[CCSD(T)//ωB97X-D3(BJ)] gas-phase MoO2Br2 fragmenting into MoO2Br and atomic bromine (remark: not checked against measurements; some of this molecule's thresholds have a large triples correction): bond dissociation energy at 0 K = 3.57 eV
[r2SCAN] amorphous multicomponent oxide with In, Ga and Zn cations in a mole ratio of 4:2:3, In atom (neighbours O at 2.11, 2.13, 2.14 and 2.22 Å; nearest metal Ga at 3.14 Å; 1.69 Å from the defect) with the most spin in its sphere at an O vacancy holding one H (charge 0; as H on metal; the missing O was bonded to 1 In, 1 Ga and 2 Zn; nearest metals In at 1.7 Å, In at 2.2 Å, In at 2.3 Å, Zn at 2.9 Å and Ga at 3.4 Å) (remark: a learned potential made the glass; this form is never the stable one in HSE06): local s spin magnetization inside the PAW sphere = 0.074 electrons, p-orbital spin population in the atom's PAW sphere = 0.075 electrons, d-projected spin population within the atomic PAW sphere = 0.009 electrons
[r2SCAN on PBEsol geometries] RhAl (#221), C atoms dispersed at random in the lattice interstices, concentration of 6.1 per 100 host sites (remark: a cell changed shape, which a film might not allow): approximate Rh share of the projected DOS at the Fermi level = 92 %, approximate Al share of the projected DOS at the Fermi level = 4 %, approximate C share of the projected DOS at the Fermi level = 4 %
[HSE06 on r2SCAN geometries] amorphous In-Ga-Zn oxide (In:Ga:Zn = 10:1:1), O atom (bonded to 3 In and 1 Ga; 3.55 Å from the defect) at interstitial H (charge -1; as H on metal; nearest metals In at 1.8 Å, In at 1.9 Å, Ga at 3.1 Å, Ga at 3.3 Å and In at 3.3 Å) (remark: such values missed their lab check; a learned potential made the glass; usually not the lowest form at this charge; includes a lasting rearrangement of the glass): oxygen-17 quadrupolar coupling C_Q = -2.07 MHz